## ordered MoTe₀.₅Se₁.₅ (Cmce)
r2SCAN+D4 results
net spin moment: 0.0 μB/atom